First-principles data

Ga4InAlCu2La2 [Pmm2] (-1.5% equibiaxial strain in (100)) was studied in HSE06 hybrid DFT, where its cell volume per atom equals 19.7 Å^3/atom.
Within GGA-PBEsol, AlCo3Mn5Nb3 [P3m1] is found to have a lowest ω_opt(Γ) (< 0 if imaginary) of 111.2 cm⁻¹.